Calculated properties

| Compound | Symmetry | Theory | Average DOS within approximately ±0.4 eV of the Fermi level [states/eV per atom] |
|---|---|---|---|
| ScAgGa | Amm2, orthorhombic | LDA | 0.666 |